{"compound": "one adsorbed tin atom at a step with a triangular microfacet (B type) on the (0001) surface of hafnium", "method": "RPBE", "remark": "the program warned about an electronic state", "step-foot site energy referenced to the terrace [eV]": -0.572}